DFT results

Task: estimate the PBEsol result for Pb3CGe2 [I-4m2].
Answer: density of electronic states g(E) within roughly 0.2 eV on either side of the Fermi level 0.339 states/eV per atom